| Compound | Case | Functional | Remark | Lower limit of [log10 R_uptake(bare SiGe) − log10 R_uptake(Al2O3)] at 500 °C | Lower limit of [log10 R_uptake(bare SiGe) − log10 R_uptake(Al2O3)] at 600 °C | Upper bound on log₁₀[r_uptake(bare SiGe)/r_uptake(Al2O3)] at T = 500 °C | Upper bound on log₁₀[r_uptake(bare SiGe)/r_uptake(Al2O3)] at T = 600 °C |
|---|---|---|---|---|---|---|---|
| bare Si0.5Ge0.5(100), with buckled dimers (p(2×2)) versus amorphous Al2O3 with 7.2 OH per nm² | initial uptake of SiH2Cl2 with no inhibitor, precursor at 10 Pa | transition-state theory on r²SCAN+rVV10 (no better than guessing on published processes) | this method missed its lab check on sticking probabilities; first steps on ideal surfaces, not a film's selectivity; one patch of a glass that a learned potential made; the limits are for a further step that takes 1 s or no time; the slab has a lower form; this approach missed its lab check on selectivity; uptake on Al2O3 may be too high; uptake on bare SiGe may be too low | -4.5 | -5.5 | -2.7 | -2.6 |